DFT results

crystal & symmetry & system & theory & remark & result \\
\hline
MgAl2CGe & P3m1, trigonal & -1.2% uniaxial strain along [0001] & PET-OMat-S (machine-learned potential) & - & E_strain 0.605 meV atom⁻¹; uniaxial stress σ (positive in tension) -1.052 GPa \\
yavapaiite-type BaSnP2O8 & - & +2.4% uniaxial strain along [001], other dimensions held & SevenNet-0+D3(BJ) (machine-learned potential) & - & E_strain 2.981 meV atom⁻¹; uniaxial stress σ (positive in tension) 2.682 GPa \\
YFe2Si2 & I4/mmm, tetragonal & +1% biaxial strain in the (001) plane & PET-OMat-S (machine-learned potential) & - & E_strain 2.100 meV atom⁻¹; average of the two in-plane principal stresses (tension taken as positive) 2.282 GPa \\
Ti2ZrSnO8 & I-4, tetragonal & +2.4% uniaxial strain along [001], other dimensions held & rigid-ion Morse (force field) & - & E_strain 3.526 meV atom⁻¹; uniaxial stress σ (positive in tension) 4.005 GPa \\
CrO3 & Ama2, orthorhombic & -1.2% biaxial strain in the (001) plane & PBE+D3(BJ) & - & E_strain 1.090 meV atom⁻¹; average of the two in-plane principal stresses (tension taken as positive) -0.738 GPa \\
YSc3Al3N7 & R3m & +3.6% biaxial strain in the (0001) plane & DFT-PBEsol & - & E_strain 39.21 meV atom⁻¹; average of the two in-plane principal stresses (tension taken as positive) 15.99 GPa \\
hcp Ru & P63/mmc & -1.6% biaxial strain in the (10-10) plane & EAM (force field) & - & E_strain 17.62 meV atom⁻¹; average of the two in-plane principal stresses (tension taken as positive) -13.94 GPa \\
Pt2CuAl & P4/mmm, tetragonal & -0.5% biaxial strain in the (100) plane & EAM (force field) & - & E_strain 0.428 meV atom⁻¹; average of the two in-plane principal stresses (tension taken as positive) -0.985 GPa \\
MgHf2O5 & Cmcm, orthorhombic & +0.75% uniaxial strain along [001] & DFT-PBEsol & - & E_strain 0.428 meV atom⁻¹; uniaxial stress σ (positive in tension) 1.621 GPa \\
GeSe & - & ultrathin sheet, +1% biaxial strain in its plane & DFT-PBEsol & - & E_strain 1.323 meV atom⁻¹; mean in-plane 2D stress (positive = tensile) 0.657 N/m \\
cubic Na3SbSe4 & - & -1.2% biaxial strain in the (001) plane & PBE+D3(BJ) & - & E_strain 1.045 meV atom⁻¹; average of the two in-plane principal stresses (tension taken as positive) -0.517 GPa \\
SiGeN2O & Cc, monoclinic & -1% uniaxial strain along [100] & DFT-PBE & - & E_strain 0.914 meV atom⁻¹; uniaxial stress σ (positive in tension) -1.912 GPa \\
AuAgHg2 & Pmm2, orthorhombic & -2.25% biaxial strain in the (001) plane, other dimensions held & DFT-PBE & doubtful: it includes the strain energy of another functional's geometry & E_strain 54.25 meV atom⁻¹ \\
MgIn & P4/mmm, tetragonal & -2% biaxial strain in the (110) plane & DFT-PBE & doubtful & E_strain 4.837 meV atom⁻¹ \\
SnAl2GeO6 & R3, rhombohedral & +2.4% biaxial strain in the (0001) plane & WC & doubtful: it includes the strain energy of another functional's geometry & E_strain 12.39 meV atom⁻¹ \\
Ag3In3SnSb & Pmm2, orthorhombic & +2.4% uniaxial strain along [010] & MACE-MPA-0 (machine-learned potential) & doubtful: it relaxed to a cell whose proportions differ from the given one's by over 8% & E_strain 0.677 meV atom⁻¹; uniaxial stress σ (positive in tension) 0.321 GPa \\
TaSnSe4 & - & ultrathin sheet, +1% biaxial strain in its plane & PET-MAD-S 1.6 (machine-learned potential) & - & E_strain 2.071 meV atom⁻¹; mean in-plane 2D stress (positive = tensile) 0.783 N/m \\
TaNb2N3 & Cm, monoclinic & -0.8% biaxial strain in the (001) plane & PET-OMAD-S (machine-learned potential) & - & E_strain 2.776 meV atom⁻¹; average of the two in-plane principal stresses (tension taken as positive) -5.185 GPa \\
HfTiO4 & P2/c, monoclinic & -0.8% biaxial strain in the (001) plane & PET-OMat-S (machine-learned potential) & - & E_strain 1.574 meV atom⁻¹; average of the two in-plane principal stresses (tension taken as positive) -2.817 GPa \\
YScIn2N4 & P2/m, monoclinic & +0.5% uniaxial strain along [100] & DFT-PBEsol & - & E_strain 0.182 meV atom⁻¹; uniaxial stress σ (positive in tension) 1.183 GPa \\
K2BiAsSnS6 & P3, trigonal & +3% biaxial strain in the (0001) plane & PET-OMat-S (machine-learned potential) & - & E_strain 11.19 meV atom⁻¹; average of the two in-plane principal stresses (tension taken as positive) 2.056 GPa \\
Ti2W3 & Fmmm & -2.25% biaxial strain in the (010) plane, other dimensions held & PET-MAD-S 1.6 (machine-learned potential) & - & E_strain 21.18 meV atom⁻¹; average of the two in-plane principal stresses (tension taken as positive) -9.925 GPa \\
NiCuAl3 & P3m1 & +2.4% shear strain between [1-100] and [0001] & PET-OMAD-S (machine-learned potential) & - & E_strain 1.894 meV atom⁻¹; tangential stress 1.782 GPa \\
3R-AgInO2 & - & -1.2% biaxial strain in the (10-10) plane & PET-OMAD-S (machine-learned potential) & - & E_strain 3.345 meV atom⁻¹; average of the two in-plane principal stresses (tension taken as positive) -3.093 GPa \\